Computed values

## a-InGaZnO$_4$ at a low density of 5.24 g/cm³, O atom (bonded to 1 In and 2 Ga at 1.86 to 2.17 Å), pristine structure from quench run 3
HSE06 on r2SCAN geometries results
remark: such values missed their lab check; a learned potential made the glass
electric quadrupole coupling constant C_Q of the O-17 nucleus: 3.06 MHz